First-principles data

According to r2SCAN+rVV10, a freestanding rutile-type GeO2 (P42/mnm) nanosheet with (110) faces and a thickness of 4 cation layers (2×1 supercell of 36 Å², on each face 1 O sites each replaced by 2 Cl) (remark: not checked against measurements) has a ⟨d(Cl–cation)⟩ for surface Cl bound to 1 cation of 2.17 angstrom, a mean q_Bader of surface Cl bound to 1 cation of -0.54 e, a ⟨d_M–Cl⟩ for surface μ_2-Cl of 2.33 angstrom, an average net atomic charge (Bader) of surface chlorine with 2 cation neighbors of -0.50 e, a ⟨d_M–O⟩ for surface μ_2-O of 1.78 angstrom and an average net atomic charge (Bader) of surface oxygen with 2 cation neighbors of -1.20 e.